compound	case	method	⟨r(Ir–OOH)⟩ [Å]	⟨r(Ir–OH2)⟩ [Å]	average number of HBs donated to the outer solvating waters	average hydrogen-bond number ⟨NHB⟩ (donor: outer waters, acceptor: solute)
[Ir(OH)2(H2O)4]²⁺ in aqueous solution	octahedral coordination, spin doublet	B3LYP-D4/C-PCM with 12 explicit outer waters	1.935	2.062	9.3	3.7